crystal & case & method & remark & isotropic ⁴⁷Ti hyperfine coupling a [MHz] & axial ⁴⁷Ti hyperfine coupling b (A∥ = a + 2b) [MHz] \\
\hline
anatase titanium dioxide & chromium dopant on a titanium site, charge +1, spin 1/2, about Cs symmetry, nucleus: Ti with 6 O at 1.87 to 2.02 Å, 3.0 Å from the atom with the most spin, mean of 2 alike & DD-PBE0 on HSE06 geometries & hardly checked against measurements for such a metal & -7.02 & -0.61 \\